## NbNi9Al2 in P4/mmm, no. 123
r2SCAN results
shortest Ni–Al bond length: 2.47 Å
NN Ni–Ni separation: 2.49 Å
shortest Nb–Ni bond length: 2.53 Å

## AgZn3 in Imm2, no. 44
r2SCAN results
shortest Ag–Zn bond length: 2.70 Å
NN Zn–Zn separation: 2.70 Å

## C13H12N4O2S2 in P-1, no. 2
r²SCAN+rVV10 results
shortest C–H bond length: 1.08 Å
shortest C–N bond length: 1.30 Å
shortest C–O bond length: 1.34 Å
NN C–C separation: 1.38 Å
shortest C–S bond length: 1.73 Å

## Hf6MnCo5 in Cmmm, no. 65
r2SCAN results
shortest Hf–Co bond length: 2.72 Å
shortest Hf–Mn bond length: 2.72 Å

## BiCdVO5 in Pna21, no. 33
r2SCAN results
shortest V–O bond length: 1.68 Å
shortest Bi–O bond length: 2.15 Å
shortest Cd–O bond length: 2.16 Å

## potassium pentazolate in Pnma, no. 62
r2SCAN results
NN N–N separation: 1.32 Å
shortest K–N bond length: 2.89 Å

## NbPt9Sn2 in P4/mmm, no. 123
r2SCAN results
shortest Nb–Pt bond length: 2.77 Å
NN Pt–Pt separation: 2.77 Å
shortest Pt–Sn bond length: 2.83 Å

## Cs2MgGeTe4 in I-42m, no. 121
r²SCAN+rVV10 results
shortest Ge–Te bond length: 2.62 Å
shortest Mg–Te bond length: 2.84 Å
NN Cs–Cs separation: 3.65 Å

## C11H19NO in P21, no. 4
r²SCAN+rVV10 results
shortest H–O bond length: 1.00 Å
shortest H–N bond length: 1.01 Å
shortest C–H bond length: 1.08 Å
NN C–C separation: 1.33 Å
shortest C–O bond length: 1.43 Å

## C4H10Al3FNO13P3 in P-1
r²SCAN+rVV10 results
shortest N–H bond length: 1.03 Å
shortest H–C bond length: 1.09 Å
shortest C–O bond length: 1.42 Å
shortest P–O bond length: 1.50 Å
shortest Al–O bond length: 1.71 Å
shortest Al–F bond length: 1.85 Å

## RbSrAcCl6 in P-31c, no. 163
r²SCAN+rVV10 results
shortest Ac–Cl bond length: 2.89 Å
shortest Sr–Cl bond length: 2.89 Å
shortest Rb–Cl bond length: 3.26 Å

## KH2S4 in P1
r²SCAN+rVV10 results
shortest H–S bond length: 1.36 Å
NN S–S separation: 2.07 Å
shortest K–S bond length: 3.05 Å

## (C4H10O2N)Cl·H2O in P1, no. 1
r²SCAN+rVV10 results
shortest H–O bond length: 0.98 Å
shortest H–N bond length: 1.03 Å
shortest C–H bond length: 1.08 Å
shortest C–O bond length: 1.21 Å
shortest H–Cl bond length: 2.16 Å

## FrNpSe3 in Pm-3m, no. 221
r²SCAN+rVV10 results
shortest Np–Se bond length: 2.75 Å
shortest Fr–Se bond length: 3.89 Å

## Na2SbF6 in P42/mnm
r2SCAN results
shortest Sb–F bond length: 2.04 Å
shortest Na–F bond length: 2.26 Å

## Rb6GaAs3 in P21/m
r²SCAN+rVV10 results
shortest Ga–As bond length: 2.40 Å
NN Rb–Rb separation: 3.39 Å
shortest Rb–As bond length: 3.44 Å

## RbTl2UCl8 in P2/m, no. 10
r²SCAN+rVV10 results
shortest U–Cl bond length: 2.50 Å
shortest Tl–Cl bond length: 2.89 Å
shortest Rb–Cl bond length: 3.32 Å

## CrMnGa in I4mm, no. 107
r2SCAN results
shortest Cr–Mn bond length: 2.62 Å
shortest Mn–Ga bond length: 2.66 Å

## Sr2Zn(SeO3)3 in P-1, no. 2
r2SCAN results
shortest Se–O bond length: 1.68 Å
shortest Zn–O bond length: 2.02 Å
shortest Sr–O bond length: 2.52 Å

## Ba2Ag3In5 in P-4m2, no. 115
r2SCAN results
shortest Ag–In bond length: 2.74 Å
NN Ag–Ag separation: 2.80 Å
NN In–In separation: 2.99 Å
shortest Ba–In bond length: 3.69 Å

## TiFe2Pd9 in P4/mmm, no. 123
r2SCAN results
shortest Fe–Pd bond length: 2.72 Å
NN Pd–Pd separation: 2.74 Å
shortest Ti–Pd bond length: 2.74 Å

## WCrMn2Fe2Al2 in P-4m2, no. 115
r2SCAN results
shortest Fe–Al bond length: 2.57 Å
shortest W–Fe bond length: 2.57 Å
shortest Cr–Mn bond length: 2.58 Å
shortest Mn–Al bond length: 2.58 Å

## Co4Ir3 in P-1, no. 2
r2SCAN results
shortest Co–Ir bond length: 2.56 Å
NN Co–Co separation: 2.57 Å

## zinc-blende ZnPo
r²SCAN+rVV10 results
shortest Zn–Po bond length: 2.72 Å